Computed values

At the DFT-r2SCAN level, the (100) face of tetragonal AsNiRh in No. 129 (d_slab = 5.3 Å) (remark: doubtful: it includes the strain energy of another functional's geometry) shows a surface energy of 1.64 J/m2.
At the DFT-PBEsol level, the (100) face of tetragonal Ge₂LaNi₂ in No. 139 (d_slab = 4.2 Å) shows a surface energy of 1.39 J/m2.
At the DFT (LDA) level, the (112̄0) face of trigonal AuInTe₂ in No. 156 (d_slab = 6.8 Å) (remark: doubtful: it includes the strain energy of another functional's geometry) shows a surface energy of 0.29 J/m2.
At the PET-OMat-S (machine-learned potential) level, the (110) face of orthorhombic ordered MnGa₀.₅Al₀.₅ in No. 47 (d_slab = 10.9 Å) shows a surface energy of 1.41 J/m2.
At the MACE-MPA-0 (machine-learned potential) level, the (10-11) surface of Li2SnN2 in P-3m1 (5.0 Å film) shows a surface energy of 0.78 J/m2.
At the DFT-PBE level, the (100) face of orthorhombic AgGe₂MgNi₂ in No. 31 (d_slab = 8.1 Å) shows a surface energy of 1.06 J/m2.
At the DFT-PBEsol level, the (100) face of orthorhombic Al₂GaN₃ in No. 36 (d_slab = 9.4 Å) shows a surface energy of 2.43 J/m2.
According to DFT-PBEsol, the (010) face of orthorhombic CoFe in No. 74 (d_slab = 4.0 Å) has a surface energy of 2.63 J/m2.
At the MACE-MPA-0 (machine-learned potential) level, the (010) surface of Sc3In2N5 in Immm (6.9 Å film) shows a surface energy of 1.08 J/m2.
According to DFT-PBE, the (100) surface of InAlP2 in Pmn21 (6.0 Å film) (remark: doubtful: it includes the strain energy of another functional's geometry) has a surface energy of 0.71 J/m2.
At the MACE-MPA-0 (machine-learned potential) level, the (001) face of orthorhombic MnNb₂Si₆ in No. 21 (d_slab = 6.5 Å) shows a surface energy of 1.94 J/m2.
According to DFT-PBE, the (0001) face of D019 Co₃Mo (d_slab = 4.1 Å) has a surface energy of 2.51 J/m2.
According to DFT-PBEsol, the (001) face of orthorhombic Ba₂CuO₃ in No. 71 (d_slab = 13.0 Å) has a surface energy of 0.46 J/m2.
According to DFT (LDA), the (001) face of AlBMo MAB phase in No. 63 (d_slab = 4.6 Å) (remark: doubtful: it includes the strain energy of another functional's geometry) has a surface energy of 3.11 J/m2.
According to PET-MAD-S 1.6 (machine-learned potential), the (101̄0) face of trigonal Al₃Cu₂ in No. 164 (d_slab = 3.6 Å) has a surface energy of 1.71 J/m2.
At the DFT-r2SCAN level, the (112̄0) face of trigonal ordered Cd₀.₅Hg₀.₅S in No. 156 (d_slab = 4.2 Å) (remark: doubtful: it includes the strain energy of another functional's geometry) shows a surface energy of 0.27 J/m2.
Measurements on SiO2 (phase not stated) find a mean surface energy of 0.3 J/m². According to DFT-PBEsol, the (001) face of stishovite (silicon(IV) oxide) (d_slab = 9.4 Å) has a surface energy of 2.93 J/m2.
According to DFT-PBE, the (110) face of tetragonal HfMgN₂ in No. 122 (d_slab = 3.4 Å) has a surface energy of 1.62 J/m2.
According to PET-OMAD-S (machine-learned potential), the (100) surface of Ru3Ir in Imm2 (6.7 Å film) has a surface energy of 3.63 J/m2.
According to SevenNet-l3i5 (machine-learned potential), the (100) surface of MnP-type MoAs in Pnma (12.1 Å film) has a surface energy of 1.82 J/m2.
According to DFT (LDA), the (001) surface of C54 TiSi2 in Fddd (4.3 Å film) (remark: doubtful: it includes the strain energy of another functional's geometry) has a surface energy of 2.14 J/m2.
Measurements on Bi (phase not stated) find a mean surface energy of 0.5 J/m² (513 K). According to PET-MAD-S 1.6 (machine-learned potential), the (112̄0) face of rhombohedral elemental bismuth (d_slab = 4.6 Å) has a surface energy of 0.23 J/m2.
At the DFT-PBEsol level, the (010) face of monoclinic Sb₂Sc₂SeTe₅ in No. 8 (d_slab = 8.0 Å) shows a surface energy of 0.56 J/m2.
According to MEAM (force field), the (110) face of L10 NiPt (d_slab = 9.5 Å) has a surface energy of 2.18 J/m2.
According to r2SCAN+SOC, the (111) face of L12 Ag₃In (d_slab = 7.3 Å) (remark: doubtful: it includes the strain energy of another functional's geometry) has a surface energy of 0.76 J/m2.
According to DFT-PBE, the (100) face of monoclinic CN₂NbW₂ in No. 5 (d_slab = 12.1 Å) (remark: doubtful: it includes the strain energy of another functional's geometry) has a surface energy of 2.93 J/m2.
At the PET-OMAD-S (machine-learned potential) level, the (110) face of tetragonal CHf₃N₃Ti in No. 99 (d_slab = 4.5 Å) shows a surface energy of 1.55 J/m2.
At the PET-OMAD-S (machine-learned potential) level, the (110) face of zinc-blende boron monophosphide in No. 216 (d_slab = 6.4 Å) shows a surface energy of 2.22 J/m2.
At the PET-OMat-S (machine-learned potential) level, the (001) surface of MoCrSi2 in P21 (14.1 Å film) shows a surface energy of 2.14 J/m2.
At the DFT-r2SCAN level, the (001) face of cubic MoSi in No. 198 (d_slab = 4.8 Å) (remark: doubtful: it includes the strain energy of another functional's geometry) shows a surface energy of 2.12 J/m2.
At the DFT-r2SCAN level, the (010) face of monoclinic Mg₂N₆Si₃Zn in No. 8 (d_slab = 9.2 Å) shows a surface energy of 1.16 J/m2.
At the SCAN level, the (100) surface of BAl2P2As in Imm2 (3.7 Å film) (remark: doubtful: it includes the strain energy of another functional's geometry) shows a surface energy of 0.79 J/m2.